* amorphous In-Ga oxide (In:Ga = 2:1), O atom (neighbours Ga at 1.83 Å (which has 4 O), Ga at 1.95 Å (5 O), In at 2.08 Å (6 O); 2.68 Å from the defect) at an O vacancy holding two H (charge 0; as two H on metals; the missing O was bonded to 1 In and 2 Ga; nearest metals Ga at 1.9 Å, Ga at 2.0 Å, In at 2.5 Å, In at 3.1 Å and In at 3.3 Å): DFT (r2SCAN) (remark: not checked against measurements; a learned potential made the glass; with the core hole its sign may differ) initial-state O 1s core-level binding energy shift relative to the O average in the defect-free film -0.21 eV, initial-state O 1s core-level shift (CLS) from the same atom's binding energy in the pristine structure -0.48 eV
* a-InGaZnO$_4$, O atom (bonded to 1 In and 2 Ga; 3.08 Å from the defect) at an O vacancy with one H 2.4 Å away (charge -1; as H on metal; the missing O was bonded to 3 In and 1 Ga; the metals nearest to the vacant site are Ga at 1.4 Å, In at 1.9 Å, In at 2.1 Å, In at 2.5 Å and Ga at 3.4 Å): DFT (r2SCAN) (remark: not checked against measurements; a learned potential made the glass; it may ionize in a larger cell; metals trap two of the electrons, and in HSE06 such forms are almost never as stable as charge +1; without the cell's charged background, about 0.2 eV higher per unit of positive charge; with the core hole its sign may differ) initial-state O 1s core-level binding energy shift relative to the O average in the defect-free film 0.18 eV, initial-state O 1s core-level shift (CLS) from the same atom's binding energy in the pristine structure -0.07 eV
* indium gallium oxide (amorphous, 1 In per 1 Ga), O atom (bonded to 1 In and 2 Ga; 4.00 Å from the defect) at interstitial H (charge +1; as a hydroxyl; nearest metals Ga at 2.5 Å, In at 2.6 Å, Ga at 2.6 Å, Ga at 2.7 Å and In at 2.8 Å): DFT (r2SCAN) (remark: not checked against measurements; a learned potential made the glass; includes a lasting rearrangement of the glass; without the cell's charged background, about 0.2 eV higher per unit of positive charge; with the core hole its sign may differ) initial-state O 1s core-level binding energy shift relative to the O average in the defect-free film 0.38 eV, initial-state O 1s core-level shift (CLS) from the same atom's binding energy in the pristine structure 0.01 eV
* amorphous Ga-Zn oxide (Ga:Zn = 1:2), O atom (bonded to 1 Ga and 3 Zn; 3.94 Å from the defect) at interstitial H (charge +1; as a hydroxyl; nearest metals Zn at 2.5 Å, Ga at 2.5 Å, Zn at 2.6 Å, Zn at 2.9 Å and Zn at 3.1 Å): DFT (r2SCAN) (remark: not checked against measurements; a learned potential made the glass; without the cell's charged background, about 0.2 eV higher per unit of positive charge; with the core hole its sign may differ) initial-state O 1s core-level binding energy shift relative to the O average in the defect-free film 0.48 eV, initial-state O 1s core-level shift (CLS) from the same atom's binding energy in the pristine structure 0.27 eV